Q: What does DFT-PBEsol give for Fr2LuAgI2Br4 (I4/mmm) (remark: doubtful: the cell and its end members may not have kept one structure)?
A: The energy of mixing from Fr2LuAgBr6 and Fr2LuAgI6 in the Fm-3m structure is 5.485 meV/atom.